Calculated properties

We ran PBE+D3 on CaMgAsI (space group Pmm2) (+0.5% biaxial strain in the (001) plane) and found that its cell volume per atom is 35.9 Å^3/atom.